We ran BEEF-vdW on Pt6Pd4Si5 [C2] and found that its density of states within about 0.4 eV of the Fermi level is 0.346 states/eV per atom.
When rhombohedral Cu4GaP10 [R3m] is calculated with HSE06, the density of states within about 0.4 eV of the Fermi level is 0.293 states/eV per atom.
We ran r2SCAN+SOC on orthorhombic ScNbB3 [Cmcm] and found that its density of states within about 0.4 eV of the Fermi level is 0.277 states/eV per atom.
We ran AM05 on a vanadium atom occupying a Hf lattice site in cubic HfAg3S4 [P-43m] (1/4 substitution) and found that its density of states within about 0.4 eV of the Fermi level is 0.590 states/eV per atom.